Computed values

| compound | symmetry | system | method | substitutional energy [eV] |
|---|---|---|---|---|
| CaIrNiP2 | I-4m2 | C_P, 1/10 substitution | r2SCAN | 2.17 |
| ScZr2Rh4Zn | R-3m | Hg substituting for Zn, 1 in 4 | r2SCAN | 0.71 |
| Ti4NbAl11 | P4mm | Zr_Nb, 1/4 substitution | r2SCAN | 0.11 |
| Sc2InAl3N6 | P-3m1 | Ge_Al (site 2 of 2), 1/12 substitution | r2SCAN+D3(BJ)-ATM | 4.13 |